First-principles data

With GGA-PBE, we obtain for FeMnPdNi (Pmmm) a density of states N(E) averaged over approximately EF ± 0.2 eV of 1.036 states/eV per atom, a mean Fermi speed of 3.000 10⁵ m/s, a spin polarization near EF of -57.85 % and a max. atomic spin moment ms of 3.486 Bohr magnetons.
With LAK, we obtain for orthorhombic Ti3Sn (uniaxial [010] strain of +2%) a density of states N(E) averaged over approximately EF ± 0.2 eV of 0.801 states/eV per atom.
With DFT-LDA, we obtain for PdO2 (palladium dioxide) (I4_1/amd) a density of states N(E) averaged over approximately EF ± 0.2 eV of 0.568 states/eV per atom.
Calculations on ordered NiSe0.5Te0.5 (P-3m1) (lattice parameters set to Cr2SeTe values) with GGA-PBEsol (remark: doubtful) yield a density of states N(E) averaged over approximately EF ± 0.2 eV of 1.055 states/eV per atom.
With DFT-LDA, we obtain for Ru3Co (Imm2) (uniaxial [010] strain of +3%, laterally clamped) a density of states N(E) averaged over approximately EF ± 0.2 eV of 1.179 states/eV per atom, a mean Fermi speed of 3.639 10⁵ m/s and a max. atomic spin moment ms of 0.000 Bohr magnetons.
With GFN1-xTB (tight binding), we obtain for NbWS2Se2 (P-6m2) (-1.5% uniaxial strain along [11-20]) a density of states N(E) averaged over approximately EF ± 0.2 eV of 0.770 states/eV per atom, an E(ε) − E(0) of -0.099 meV atom⁻¹ and a uniaxial stress (+ tensile, − compressive) of -0.476 GPa.
Calculations on Pb2CuWO6 (I4/m) (uniaxial [001] strain of +2%) with GGA-PBEsol yield a density of states N(E) averaged over approximately EF ± 0.2 eV of 0.127 states/eV per atom, a spin polarization near EF of 45.62 %, a max. atomic spin moment ms of 0.448 Bohr magnetons, an E(ε) − E(0) of 1.306 meV atom⁻¹ and a uniaxial stress (+ tensile, − compressive) of 1.770 GPa.
With r²SCAN, we obtain for TiZrCN (P4/mmm) (uniaxial [100] strain of +1.5%) a density of states N(E) averaged over approximately EF ± 0.2 eV of 0.319 states/eV per atom, a mean Fermi speed of 6.376 10⁵ m/s, an E(ε) − E(0) of 3.101 meV atom⁻¹ and a uniaxial stress (+ tensile, − compressive) of 6.008 GPa.